First-principles data

Crystal; Space group; Theory; Result
MnMgGe2O6; C2/c; HSE06; "phonon mean free path at 50% cumulative lattice thermal conductivity at room temperature (BTE, HSE06) 48.5 nm; Γ_4ph/Γ_total of heat-carrying modes (300 K, BTE, HSE06) 5.5 %"
BiInTe2; R-3m; HSE06; "phonon mean free path at 50% cumulative lattice thermal conductivity at room temperature (BTE, HSE06) 5.7 nm; Γ_4ph/Γ_total of heat-carrying modes (300 K, BTE, HSE06) 18.6 %"
ZnNi9O10; P-1; HSE06; "phonon mean free path at 50% cumulative lattice thermal conductivity at room temperature (BTE, HSE06) 84.7 nm; 4ph share of heat-carrying phonon scattering at room temperature in HSE06 6 %"
monoclinic vanadium trioxide; -; HSE06; "phonon mean free path at 50% cumulative lattice thermal conductivity at room temperature (BTE, HSE06) 47.4 nm; Γ_4ph/Γ_total of heat-carrying modes (300 K, BTE, HSE06) 2.4 %"
VBa2Cl6; P2_1/c; HSE06; "phonon mean free path at 50% cumulative lattice thermal conductivity at room temperature (BTE, HSE06) 19.0 nm; Γ_4ph/Γ_total of heat-carrying modes (300 K, BTE, HSE06) 9.4 %"
MoBiO4; Cmcm; HSE06; "phonon mean free path at 50% cumulative lattice thermal conductivity at room temperature (BTE, HSE06) 2.8 nm; Γ_4ph/Γ_total of heat-carrying modes (300 K, BTE, HSE06) 16.8 %"
Ba2Cu3O5; Cmmm; HSE06; "phonon mean free path at 50% cumulative lattice thermal conductivity at room temperature (BTE, HSE06) 18.5 nm; Γ_4ph/Γ_total of heat-carrying modes (300 K, BTE, HSE06) 7.0 %"
HfAsTe; Immm; HSE06; "phonon mean free path at 50% cumulative lattice thermal conductivity at room temperature (BTE, HSE06) 44.3 nm; Γ_4ph/Γ_total of heat-carrying modes (300 K, BTE, HSE06) 5.9 %"
Y3Gd5O12; I2_12_12_1; HSE06; "phonon mean free path at 50% cumulative lattice thermal conductivity at room temperature (BTE, HSE06) 131.4 nm; Γ_4ph/Γ_total of heat-carrying modes (300 K, BTE, HSE06) 2.0 %"
VCa5O6; C2/m; HSE06; "phonon mean free path at 50% cumulative lattice thermal conductivity at room temperature (BTE, HSE06) 63.1 nm; Γ_4ph/Γ_total of heat-carrying modes (300 K, BTE, HSE06) 7.2 %"
TiFe3Bi3SrO12; R3; HSE06; "phonon mean free path at 50% cumulative lattice thermal conductivity at room temperature (BTE, HSE06) 31.9 nm; Γ_4ph/Γ_total of heat-carrying modes (300 K, BTE, HSE06) 22.6 %"
NiTiF6; R-3; HSE06; "phonon mean free path at 50% cumulative lattice thermal conductivity at room temperature (BTE, HSE06) 4.6 nm; Γ_4ph/Γ_total of heat-carrying modes (300 K, BTE, HSE06) 25.1 %"
Ga2FeSe4; P-42m; HSE06; "phonon mean free path at 50% cumulative lattice thermal conductivity at room temperature (BTE, HSE06) 100.0 nm; Γ_4ph/Γ_total of heat-carrying modes (300 K, BTE, HSE06) 8.9 %"
NbHfO4; I4_1md; HSE06; "phonon mean free path at 50% cumulative lattice thermal conductivity at room temperature (BTE, HSE06) 36.8 nm; Γ_4ph/Γ_total of heat-carrying modes (300 K, BTE, HSE06) 6.5 %"
AlHf2N MAX phase; P6_3/mmc; HSE06; "phonon mean free path at 50% cumulative lattice thermal conductivity at room temperature (BTE, HSE06) 83.8 nm; Γ_4ph/Γ_total of heat-carrying modes (300 K, BTE, HSE06) 7.4 %; HSE06 lattice thermal conductivity for 50 nm grains normalized to the bulk value at room temperature 37.6 %"
Cu3Se2S; Cmcm; HSE06; "phonon mean free path at 50% cumulative lattice thermal conductivity at room temperature (BTE, HSE06) 9.4 nm; Γ_4ph/Γ_total of heat-carrying modes (300 K, BTE, HSE06) 29.0 %"